{"compound": "ordered Sn0.5Ge0.5Se", "space_group": "Cm", "system": "neutral Se monovacancy (V_{Se}) (site 3 of 8), 48-atom simulation cell", "method": "LDA", "theoretical energy gap between occupied and unoccupied states [eV]": 0.000}
{"compound": "Na2AuBi", "space_group": "Cmcm", "system": "substitutional Se impurity at the Bi site (Se_{Bi}), on 1 of 8 sublattice sites", "method": "GGA-PBEsol", "theoretical energy gap between occupied and unoccupied states [eV]": 0.000}
{"compound": "In3GaTe3S", "space_group": "Cm", "method": "HSE06", "theoretical energy gap between occupied and unoccupied states [eV]": 0.049}
{"compound": "Y7RuO12", "space_group": "P-1", "system": "well-separated dopants", "method": "AM05", "theoretical energy gap between occupied and unoccupied states [eV]": 0.000}
{"compound": "Al4B2As3Sb3", "space_group": "Cm", "system": "Se substituting for As (next to 1 B), 16.7% Se", "method": "HSE06", "theoretical energy gap between occupied and unoccupied states [eV]": 0.000}
{"compound": "spinel GeCu2O4", "system": "substitutional In impurity at the Cu site (In_{Cu}), on 1 of 8 sublattice sites", "method": "GGA-PBEsol", "remark": "doubtful: it relaxed to a cell whose proportions differ from the given one's by over 8%", "theoretical energy gap between occupied and unoccupied states [eV]": 0.000}
{"compound": "Ni5GaSe2", "system": "sheet", "method": "HSE06", "theoretical energy gap between occupied and unoccupied states [eV]": 0.000}
{"compound": "LiSr2CuO4", "space_group": "P4/mmm", "system": "K substituting for Li, 1 in 4", "method": "HISS", "theoretical energy gap between occupied and unoccupied states [eV]": 2.401}
{"compound": "Hg5ZnTe6", "space_group": "P3m1", "method": "HSE06", "theoretical energy gap between occupied and unoccupied states [eV]": 0.115}
{"compound": "Bi2S3", "space_group": "P-1", "system": "neutral S vacancy (6-fold site), 30-atom cell", "method": "BLYP+D3", "theoretical energy gap between occupied and unoccupied states [eV]": 0.000}
{"compound": "Sn2BiSb3Te8", "space_group": "Cm", "system": "neutral Te monovacancy (V_{Te}) (site 5 of 8), 42-atom simulation cell", "method": "LDA", "theoretical energy gap between occupied and unoccupied states [eV]": 0.097}
{"compound": "Li2VF6", "space_group": "P4_2/mnm", "system": "neutral Li self-interstitial (Li_{i}), 36-atom simulation cell", "method": "HSE06", "theoretical energy gap between occupied and unoccupied states [eV]": 0.000, "total magnetic moment per cell [μB]": 5, "largest single-site spin moment (m_max) [μB]": 1.051}
{"compound": "chalcopyrite CuInS2", "method": "LDA", "theoretical energy gap between occupied and unoccupied states [eV]": 0.056}
{"compound": "Ga7PAs2Sb4", "space_group": "Imm2", "system": "neutral Sb monovacancy (V_{Sb}) (site 4 of 4), 28-atom simulation cell", "method": "MS-B86bl", "theoretical energy gap between occupied and unoccupied states [eV]": 0.000}
{"compound": "InGa6Sb7", "space_group": "Cm", "system": "neutral Ga monovacancy (V_{Ga}) (site 4 of 6), 42-atom simulation cell", "method": "HSE06", "remark": "doubtful: a hybrid seldom loses a moment, so this one has probably kept a false state from its start", "theoretical energy gap between occupied and unoccupied states [eV]": 0.000, "total magnetic moment per cell [μB]": 0.004, "largest single-site spin moment (m_max) [μB]": 0.003}
{"compound": "Cd3Hg2Se2Te3", "space_group": "Cm", "method": "r²SCAN", "theoretical energy gap between occupied and unoccupied states [eV]": 0.000}